Calculated properties

According to optB88-vdW, the (001) surface of Sc2CuS in Cmcm (11.2 Å film) has a calculated band gap of 0.0 eV. According to DFT (PBEsol), LiCdInSe3 (lithium cadmium indium selenide) in Cm has a lowest optical phonon at the zone centre (negative if imaginary) of 43.94 cm⁻¹. According to HSE12s, the (1 0 0) surface of RbKCaH4 (rubidium potassium calcium hydride) in I4mm (6.6 Å thick layer) has a calculated smallest direct gap of 3.925 eV. According to DFT (PBEsol), AlGa3Ir2Mn4Pt2Rh4 in Fmm2 has a volume of 14 Å³ per atom. According to MACE-MPA-0 (machine-learned potential), MgHgZn2Te4 (magnesium mercury zinc telluride) in Fmm2 has a volume of 33 Å³ per atom. At the r2SCAN+SOC level, intermetallic ZrAu2Ga in Fm-3m shows a volume of 18 Å³ per atom. According to BEEF-vdW, the (11-20) surface of AgInSeTe in R3m (4.4 Å thick layer) has an ionization energy of 5.9 eV. At the HSE06 hybrid DFT level, neutral Co on the Sc site (Co_Sc) in BCoNSc in P4/nmm (calculated in a cell of 32 atoms) (remark: doubtful) shows a net spin moment of the cell of 6.947 μB. According to PBEsol+SOC, the (1 1 0) surface of intermetallic Co3GaAl2 in P4/mmm (4.0 Å thick layer) has a density of states within about 0.2 eV of the Fermi level of 1.469 states/eV per atom, a largest spin moment on one atom of 0.715 μB and a largest orbital moment on one atom, in size of 0.098 μB. According to r2SCAN meta-GGA, GaBAs2 in P3m1 has a formation energy of 0.0 eV per atom. At the HSE06 hybrid DFT level, the (010) surface of BaWN3 in C2/m (5.8 Å film) shows a surface energy of 0.8 J/m². According to r2SCAN+SOC, substitutional Sb on the Se site (Sb_Se) (site 1 of 2) in a sheet of ReSeTe (1 of 12 replaced) (remark: doubtful: it includes the strain energy of another functional's geometry) has a substitution energy of 1.5 eV.